Computed values

compound  system  method  remark  result
wz-GaN with Ti and compensating vacancies on 12.5% and 4.17% of the cation lattice sites, respectively  stress-free, one quasi-random Ga40Ti6N48 cell  HSE06 on r2SCAN+rVV10 geometries  this method missed its lab check  theoretical energy band gap (counting any defect levels) 2.8 eV
polar orthorhombic (Pca21) HfO2 with Sc on 6.25% of the cation sites and compensating vacancies on 1.56% of the O sites  stress-free, one quasi-random Hf30Sc2O63 cell, uniform polarization reversal with oxygen crossing the cation planes, through Pbcm  HSE06 on r2SCAN+rVV10 geometries  -  theoretical energy band gap (at the transition state) 4.9 eV
rutile TiO2 with 2 Al for Ti and 1 O vacancy in 16 formula units  lowest arrangement found, (110) film at -1% biaxial strain, space group Fmm2  DD-PBE0 on r2SCAN+rVV10 geometries  not checked against measurements; the rutile cell can't hold a distortion that may lower it; for one orientation of the dopants  theoretical energy band gap 3.4 eV
3-layer stack of InSe in AbbA BccB AbbA stacking  sites lettered from the bottom, anions in capitals  HSE06 on r2SCAN+rVV10 geometries  not checked against measurements  theoretical energy band gap 1.6 eV
polar orthorhombic (Pca21) Hf0.5Zr0.5O2 with Al on 6.25% of the cation sites and compensating vacancies on 1.56% of the O sites  (111) film at +2% biaxial strain, one quasi-random Hf15Zr15Al2O63 cell, uniform polarization reversal with oxygen crossing the cation planes, through Pbcm  HSE06 on r2SCAN+rVV10 geometries  -  theoretical energy band gap (at the transition state) 5.0 eV
Ge-doped polar orthorhombic Hf0.5Zr0.5O2 (Pca2₁) with Ge on 6.25% of cation sites  (001) film at -1% biaxial strain, one quasi-random Hf15Zr15Ge2O64 cell  DFT (LDA)  not checked against measurements  theoretical energy band gap (counting any defect levels) 3.7 eV
O-deficient, Lu-doped monoclinic ZrO2 (P21/c), 6.25% of cation sites holding Lu and 1.56% of O sites empty for charge neutrality  clamped to the polar phase's (001) plane at -2% biaxial strain, in its own lowest orientation, one quasi-random Zr30Lu2O63 cell  HSE06 on r2SCAN+rVV10 geometries  not checked against measurements  theoretical energy band gap (counting any defect levels) 5.1 eV
Be-doped, O-deficient tetragonal ZrO2 (P42/nmc) with Be on 3.12% of cation sites and compensating vacancies on 1.56% of O sites  clamped to the polar phase's (001) plane at -2% biaxial strain, in its own lowest orientation, one quasi-random Zr31BeO63 cell  r2SCAN+rVV10  not checked against measurements  theoretical energy band gap (counting any defect levels) 4.5 eV
non-polar orthorhombic (Pbcn) HfO2 with Ti on 6.25% of the cation sites  clamped to the polar phase's (111) plane at +2% biaxial strain, in its own lowest orientation, one quasi-random Hf30Ti2O64 cell  DFT (LDA)  not checked against measurements  theoretical energy band gap (counting any defect levels) 3.5 eV
w-GaN:Sc with Sc at 50% of cation sites  (0001) film at +2% biaxial strain, one quasi-random Ga24Sc24N48 cell  DFT-r2SCAN  the same calculation in HSE06 missed its lab check  theoretical energy band gap (counting any defect levels) 2.7 eV
polar orthorhombic (Pca21) ZrO2 with Y on 3.12% of the cation sites, Sc on 3.12% of the cation sites and compensating vacancies on 1.56% of the O sites  stress-free, one quasi-random Zr30YScO63 cell  DFT (LDA)  not checked against measurements  theoretical energy band gap (counting any defect levels) 3.4 eV
Ti-doped polar orthorhombic Hf0.5Zr0.5O2 (Pca2₁) with Ti on 6.25% of cation sites  (001) film at -2% biaxial strain, one quasi-random Hf15Zr15Ti2O64 cell  r2SCAN+rVV10  not checked against measurements  theoretical energy band gap (counting any defect levels) 3.5 eV